Computed values

formula  system  method  remark  energy of the final state with respect to the neutral dangling bond plus free H2O [eV]
unsaturated bond on a Ga atom bonded to three N atoms, close to the interface of SiO2 on GaN(1-100)  0.7 Å into the GaN from interface 2, total charge 0, reaction: Ga• + H2O → Ga-OH + H  HSE06  one path at one site in one model; the end was held apart, and is no minimum; not checked against measurements  1.59